DFT results

Task: estimate the GGA-PBEsol result for Ca2PtAs2 [C2/m, #12].
Answer: lowest zone-center optical phonon frequency (negative if imaginary) 32.34 cm-1

Q: What does LDA give for Mg2ScSn3 [Cmmm, #65]?
A: The lowest zone-center optical phonon frequency (negative if imaginary) is 77.52 cm-1.

Task: estimate the r²SCAN result for BiSO3F [P2_1/m, #11].
Answer: lowest zone-center optical phonon frequency (negative if imaginary) 35.42 cm-1

Task: estimate the PET-OMat-S (machine-learned potential) result for LaIrRhSnP [P4/nmm, #129].
Answer: lowest zone-center optical phonon frequency (negative if imaginary) 61.78 cm-1

Task: estimate the GGA-PBEsol result for Sc5GeS4 [I4/m, #87].
Answer: lowest zone-center optical phonon frequency (negative if imaginary) 117.8 cm-1

Task: estimate the r²SCAN result for Ga3Bi [P63/mmc] (remark: doubtful: it relaxed to a cell whose proportions differ from the given one's by over 8%).
Answer: lowest zone-center optical phonon frequency (negative if imaginary) -38.68 cm-1

Q: What does MACE-MPA-0+D3(BJ) (machine-learned potential) give for ZrSn3S7Se [Pm, #6]?
A: The lowest zone-center optical phonon frequency (negative if imaginary) is 41.18 cm-1.

Task: estimate the PET-MAD-S 1.6 (machine-learned potential) result for TaRuSi [Pnma, #62].
Answer: lowest zone-center optical phonon frequency (negative if imaginary) 82.68 cm-1

Q: What does GGA-PBEsol give for Sc5Ag4Zn [P4/mmm, #123]?
A: The lowest zone-center optical phonon frequency (negative if imaginary) is 55.00 cm-1.

Task: estimate the PET-OMAD-S (machine-learned potential) result for Ag2Te2S [C2/m].
Answer: lowest zone-center optical phonon frequency (negative if imaginary) 26.26 cm-1

Q: What does GGA-PBEsol give for Nb3CrAl2C2 [P3m1, #156]?
A: The lowest zone-center optical phonon frequency (negative if imaginary) is 88.32 cm-1.

Q: What does MACE-MPA-0 (machine-learned potential) give for AcBr2I [Cmcm, #63]?
A: The lowest zone-center optical phonon frequency (negative if imaginary) is 40.52 cm-1.

Task: estimate the MACE-MPA-0 (machine-learned potential) result for TiRuO4 [P2_1/c, #14].
Answer: lowest zone-center optical phonon frequency (negative if imaginary) -80.86 cm-1

Task: estimate the EAM (force field) result for Ti3Mo3Al2 [R32, #155].
Answer: lowest zone-center optical phonon frequency (negative if imaginary) 125.2 cm-1

Task: estimate the GGA-PBEsol result for Ti2WSi2 [P4/mbm, #127].
Answer: lowest zone-center optical phonon frequency (negative if imaginary) 92.05 cm-1

Task: estimate the GGA-PBEsol result for Sc3ZnAl3Si2 [P-62m].
Answer: lowest zone-center optical phonon frequency (negative if imaginary) 147.3 cm-1